Calculated properties

ωB97X-D3(BJ) gives gaseous SnCl3(OEt)⁺ (doublet, cation of: trichloro(ethoxo)tin) (remark: the ion is at best metastable) a Hirshfeld charge on the Sn atom of 0.70 e, a least positive Hirshfeld charge on one Cl atom of -0.05 e, a most positive Hirshfeld charge on one Cl atom of -0.03 e, a Hirshfeld charge on the ethoxo ligand of 0.42 e, a Hirshfeld spin population on the Sn atom of 0.01 and a lowest Hirshfeld spin population on one Cl atom of 0.00.
ωB97X-D3(BJ) gives gaseous SnH(NH2) (name: amidohydridotin) a Hirshfeld charge on the Sn atom of 0.30 e, a Hirshfeld charge on the lone H on the central Sn of -0.14 e and a Hirshfeld charge on the amido ligand of -0.16 e.
ωB97X-D3(BJ) gives gaseous SnF4(CO)⁺ (doublet, in loosely held pieces, cation of: carbonyltetrafluorotin) (remark: DFT may falsely share the charge between the ion's pieces) a Hirshfeld charge on the Sn atom of 1.14 e, a least positive Hirshfeld charge on one F atom of -0.19 e, a most positive Hirshfeld charge on one F atom of -0.02 e, a Hirshfeld spin population on the Sn atom of 0.02, a lowest Hirshfeld spin population on one F atom of 0.00 and a highest Hirshfeld spin population on one F atom of 0.25.
ωB97X-D3(BJ) predicts that gaseous SnH2(SiH3)⁺ (singlet, cation of: dihydrido(silyl)tin) has a Hirshfeld charge on the Sn atom of 0.75 e, a Hirshfeld charge on each lone H on the central Sn of -0.02 e and a Hirshfeld charge on the silyl ligand of 0.28 e.